First-principles data

[DFT (r2SCAN)] SrGa2Si2 (space group I4/mmm): shortest Si–Si bond length = 2.42 Å, nearest-neighbour Ga–Si distance = 2.59 Å, nearest-neighbour Sr–Ga distance = 3.31 Å